Calculated properties

Compound  Symmetry  Case  Theory  Remark  Result
single-layer ZrS<sub>2</sub> stacked on polar single-layer CuInP<sub>2</sub>Se<sub>6</sub>  -  √3×√3-on-1×1 stacking rotated by 30°, strain put on the polar layer, its polarization switched from pointing away from ZrS<sub>2</sub> to pointing toward it  rev-vdW-DF2 with spin-orbit coupling  not checked against measurements; rough, as the gap is nearly or fully closed  valence-band offset shift Δ[E<sub>v</sub>(ZrS<sub>2</sub>) − E<sub>v</sub>(polar layer)] -0.256 eV; shift in CB offset, ZrS<sub>2</sub> edge minus polar-layer edge -0.272 eV; change in the site-averaged electrostatic potential difference (ZrS<sub>2</sub> minus polar layer) 0.266 V
amorphous indium-gallium oxide (1:2 In:Ga)  -  O atom (bonded to 3 In and 1 Ga; 3.24 Å from the defect) at interstitial H (charge +1; as a hydroxyl; nearest metals In at 2.5 Å, In at 2.5 Å, In at 2.7 Å, Ga at 2.7 Å and Ga at 2.7 Å)  DFT-r2SCAN  not checked against measurements; a learned potential made the glass; without the cell's charged background, about 0.2 eV higher per unit of positive charge; with the core hole its sign may differ  initial-state oxygen 1s core-electron binding energy minus its mean value in the film without defects 0.39 eV; initial-state O 1s core-level shift (CLS) from the same atom's binding energy in the pristine structure 0.09 eV
reaction Ir(C2H4)2(acac)* → Ir(C2H4)2* + acac* on Ir(111) precovered with 7.4 Si per nm²  -  1.61 nm² cell, acac: acetylacetonate  harmonic transition-state theory on RPBE//rev-vdW-DF2  may be too fast, as any rise to the separated fragments isn't counted  200 °C forward rate constant, log10(k/s⁻¹) 7.7; 300 °C forward rate constant, log10(k/s⁻¹) 8.5; 400 °C forward rate constant, log10(k/s⁻¹) 9.1; log10 of the reaction probability per incident gas molecule at 300 °C -1.2
amorphous Ga-Zn oxide (Ga:Zn = 1:1)  -  O atom (neighbours Ga at 1.80 Å (which has 4 O), Ga at 1.89 Å (5 O), Zn at 1.99 Å (5 O); 2.7 Å from the defect) at interstitial H (charge -1; as H on metal; nearest metals Ga at 1.6 Å, Ga at 2.5 Å, Zn at 2.7 Å, Ga at 2.8 Å and Zn at 3.0 Å)  DFT-r2SCAN  not checked against measurements; a learned potential made the glass; usually not the lowest form at this charge; includes a lasting rearrangement of the glass; without the cell's charged background, about 0.2 eV higher per unit of positive charge; with the core hole its sign may differ  initial-state oxygen 1s core-electron binding energy minus its mean value in the film without defects -0.80 eV; initial-state O 1s core-level shift (CLS) from the same atom's binding energy in the pristine structure -1.07 eV
a-InGaZnO (In:Ga:Zn = 5:1:6)  -  O atom (bonded to 2 In and 2 Zn; 3.37 Å from the defect) at an O vacancy holding two H (charge 0; as one H on metal and a hydroxyl; the missing O was bonded to 2 In and 1 Ga; nearest metals Ga at 1.9 Å, In at 2.3 Å, In at 2.5 Å, Zn at 3.2 Å and Zn at 3.8 Å)  DFT-r2SCAN  not checked against measurements; a learned potential made the glass; it may ionize in a larger cell; with the core hole its sign may differ  initial-state oxygen 1s core-electron binding energy minus its mean value in the film without defects 0.30 eV; initial-state O 1s core-level shift (CLS) from the same atom's binding energy in the pristine structure 0.03 eV
amorphous Al2O3 with 7.2 OH per nm²  -  C atom (in a molecule with no bond to the surface; bonded to 2 H, N and C; one of 2 alike) of intact adsorbed SiMe3(NEt2), coverage 0.90 per nm²  r2SCAN on r2SCAN+rVV10 geometries  one small patch, and a learned potential made the glass; the surface is metastable, as it has a lower form  ground-state Bader charge of C 0.38 e; final-state Bader charge of C, including the core-hole charge -0.76 e; number of electrons gained by the adsorbate on core-hole formation from Bader analysis, which overestimates the charge transfer 0.07
hydroxylated β-Ga<sub>2</sub>O<sub>3</sub>(010) (5.8 terminal OH/nm², 5.8 bridging OH/nm²)  -  Ga atom (in C4H10GaO3; bonded to 2 C, and to 2 O of the surface) of the adsorbed product of the step O-GaEt2* + O3 → O-GaEt(CH2CH2-OOOH)* (earlier: GaEt3 binds at O-H and loses Et as C2H6), surface concentration Γ = 0.73 nm⁻²  PBEsol ΔSCF on r2SCAN+rVV10 geometries  its lab check passed, but had no case like this; its calibration, in a metal, may not carry over; the product may have lower forms  binding energy E<sub>b</sub> of the gallium 2p3/2 level with respect to the vacuum level of the surface without adsorbates (calibrated to one measured line) 1121.85 eV
rhombohedral LaAlO3  R-3c  Fe on Al's site, in its lowest form at each charge  DFT-r2SCAN  rough, as the host's stress is far from linear; the supercell may bias an open shell's anisotropy; not checked against measurements  dE_f/dε for biaxial strain in the (001) plane, tension positive, q = 0 -144 meV/%; dE_f/dε (uniaxial stress ∥ [100], tensile ε > 0, q = 0) -32 meV/%
TiN(001)/a-Ta<sub>2</sub>O<sub>5</sub>/TiN(001) MIM structure  -  mean line of the regular N atoms inside the electrode in a stack  r2SCAN ΔSCF  one small model of the interface  N 1s BE (vs. E<sub>F</sub>, calibrated to one measured line) 397.16 eV
SiO<sub>2</sub>(101) (α-cristobalite, single SiOH: 4.9 nm⁻²)  -  surface O atom (bonded to Si, and to Hf of the adsorbate; 0.3 Å below the adsorbate-free surface's top heavy atom) beside the adsorbed product of the step O-HfCl3* + H → O-HfCl2* + HCl (earlier: HfCl4 binds at O-H and loses Cl as HCl), surface concentration Γ = 0.61 nm⁻²  PBEsol ΔSCF on r2SCAN+rVV10 geometries  its lab check passed, but had no case like this; the product may have lower forms  binding energy E<sub>b</sub> of the oxygen 1s level with respect to the vacuum level of the surface without adsorbates (calibrated to one measured line) 537.00 eV; O 1s core-level shift with respect to the substrate line -0.94 eV
cleavage of the Si-C bond of SiF<sub>3</sub>-CH<sub>2</sub>NH<sub>2</sub> by water in aqueous solution, with SiF<sub>3</sub>-CH<sub>2</sub>NH<sub>2</sub> as a cluster model of a low-k film as made or after a plasma  -  model with 3 extra explicit waters, reacting associatively in pure water  PBE0-D3(BJ)/SMD//B3LYP-D4  this method missed its lab check; the change with temperature is unreliable  base-10 logarithm of the per-bond Eyring rate (s⁻¹) in neat water at 80 °C -7.3; base-10 logarithm of the per-bond Eyring rate (s⁻¹) in neat water at 160 °C -3.7
Ru migration along the Σ5 (310)[001] symmetric tilt grain boundary in fcc Cu  -  -  DFT-PBEsol  the same calculation in r2SCAN missed its lab check  segregation energy from the Cu lattice interior, most stable bulk site as reference (negative = stable segregation) -0.24 eV
Hf<sub>2</sub>Si<sub>2</sub>O<sub>5</sub>N<sub>2</sub> with an amorphous structure  -  reaction Si-N + HBr → Si-Br + H-N of one molecule with one Si-N bond, at one 1.78 Å bond picked for a low product and as typical, with the attacked Si bonded to 3 O and 1 N, and the leaving N to 3 Si at angles of 116° and 120° to the bond  rev-vdW-DF2 on r2SCAN+rVV10 geometries  the same calculation in r2SCAN+rVV10 missed its lab check on reaction energies; a learned potential made the glass; the search is unsure in glasses with a metal; the molecule falls apart with next to no barrier  overall reaction energy from the free gas molecule and guest-free glass to the product (negative if downhill) -0.31 eV
In–As bond cleavage in In(OH)<sub>2</sub>(H<sub>2</sub>O)-AsH<sub>2</sub> (a cluster model of InAs) by HF in aqueous solution  -  no further explicit waters, etchant at 1 mol/L, a path on which the metal first binds the new group  r2SCAN-D4/SMD//B3LYP-D4  this method missed its lab check; in ωB97M-V/SMD it lies below a neighboring minimum, so is no barrier from that side; includes the metal's uptake of water; the metal may hold too few waters  relative Gibbs energy of TS3 (In-As scission, 25 °C, separated reactants = 0) 20.1 kJ/mol
Ti diffusion along the Σ5 (210)[001] symmetric tilt grain boundary in bcc W  -  -  DFT-r2SCAN  this method missed its lab check  energy penalty for substitutional occupancy by Ti relative to its most stable state there 0.00 eV; energy of substitutional Ti paired with an W-site vacancy, relative to the lowest-energy Ti state there 0.40 eV; ΔE<sub>int</sub> for Ti (interstitial or interstitialcy, relative to the most stable Ti state there) 2.57 eV
Ti impurity at the coincidence-matched Ru(0001)/bilayer-graphene heterointerface  -  1 solute atom/0.82 nm², supercell matching 13:16 surface cells, rotation θ = 13.9°, ε(graphene) = -1%, -1%  rev-vdW-DF2  not checked against measurements; an idealized interface, with no sites tried inside the graphene  E<sub>seg</sub> at the most favorable segregation site, relative to a substitutional site in bulk Ru (negative if bound) -0.96 eV
IrO2  P42/mnm  Pt migration by the vacancy mechanism, on Ir's site, paired with a vacancy of Ir  DFT-r2SCAN  not checked against measurements; a structure wasn't relaxed in its final electronic state  binding energy of the solute–vacancy pair (positive values mean binding) 0.06 eV
GaN(10-10), with one OH on each top Ga and one H on each top N  -  etch step *Ga + *OH + HF(g) + NH3(g) → *Ga-F + H2O(g) + NH3(g) (HF turning OH into H2O, with NH3 as the proton's relay), 0.99 nm² cell  HSE06-D3(BJ)//r2SCAN+rVV10  not checked against measurements; a higher saddle may lie on the way; the saddle covers only a later part of the step; the saddle covers only part of the step  E(TS) − E(adsorbed products) 0.17 eV
the gas-phase ligand exchange Ru(CH3)2Cl2 + Al(CH3)3 → Ru(CH3)3Cl + Al(CH3)2Cl  -  -  ωB97X-D3(BJ)  -  length of the newly formed Ru–C bond in the first product 1.98 angstrom; BO_Mayer(Ru–C) of the new bond in product 1 1.11; Hirshfeld charge of Ru in the first product 0.50 e; length of the newly formed Al–Cl bond in the second product 2.11 angstrom; MBO of the newly formed Al–Cl bond in product 2 1.14; Hirshfeld charge on Al in the second product 0.58 e
borosilicate glass with four B to 15 Si (modelled as Si30B8O72)  -  reaction Si-O + HCl → Si-Cl + H-O of one molecule with one Si-O bond, at one 1.62 Å bond picked for a low transition state, with the attacked Si bonded to 4 O, and the leaving O to 2 Si at an angle of 127° to the bond  PBE0-D3(BJ) on r2SCAN+rVV10 geometries  the glass is a bond-switching model  calculated E<sub>g</sub> (Γ point, unreacted cell without the molecule) 8.28 eV; calculated Γ-point electronic gap of the cell in the initial state (molecule in place, not yet reacted) 8.13 eV; calculated Γ-point band gap of the cell at the transition state 7.02 eV; calculated Γ-point band gap of the product supercell 7.97 eV
the reaction Al(CH3)3* → Al(CH3)2* + CH3* on Rh(111) precovered with 1.9 acac per nm²  -  1.57 nm² cell, acac: acetylacetonate  harmonic transition-state theory on RPBE//rev-vdW-DF2  may be too fast, as any rise to the separated fragments isn't counted  decadic logarithm of the reactive sticking coefficient at 300 °C in the absence of blocking by the layer -6.5
cation-codoped polar orthorhombic HfO<sub>2</sub> containing Si (6.25% of cation sites) and Ti (6.25% of cation sites)  -  zero stress, single Hf<sub>28</sub>Si<sub>2</sub>Ti<sub>2</sub>O<sub>64</sub> SQS cell, homogeneous polarization switching with polar and spacer layers interchanged  r2SCAN+rVV10  the polar phase is strongly distorted  mean anion displacement relative to the cations 0.349 angstrom; mean effective charge of an anion over its switching displacement -1.91 e
monoclinic HfO<sub>2</sub>  -  C<sub>O</sub>–Zr<sub>Hf</sub> complex, charge -1, spin 1/2, on the O site with 4 Hf at a mean 2.20 Å, about C1 symmetry, nucleus: O with 3 Hf at 2.04 to 2.15 Å, 2.92 Å from the atom with the most spin  DD-PBE0 on HSE06 geometries  this charge is never the stable one  Fermi contact hyperfine coupling a<sub>iso</sub> of ¹⁷O -7.40 MHz; ¹⁷O dipolar hyperfine coupling T (A∥ = a<sub>iso</sub> + 2T) -3.81 MHz; oxygen-17 quadrupole coupling constant (QCC) -0.73 MHz; spin density integrated over the atom's Voronoi cell 0.024 electrons
InP  -  indium vacancies, net charge -3 e  r2SCAN + T-matrix  not checked against measurements; the defect's scattering is probably a little low; a charged defect's resonance can depend on the cell's size; the change in the bonds probably reaches beyond the atoms calculated; a lower structure may have been missed; this charge state may not be the stable one  frequency of the lowest phonon-scattering resonance, sharp or broad, determined from scattering phase shifts 2.9 THz